Simulation summary

beta-BaCu2S2, -3% biaxial strain parallel to (001) by PET-MAD-S 1.6 (machine-learned potential) → strain energy 15.54 meV per atom, mean in-plane normal stress in the tension-positive convention -4.713 GPa